Calculated properties

monoclinic Mg31Ru32SnP32 [No. 8] / r2SCAN meta-GGA / formation energy -0.68 eV per atom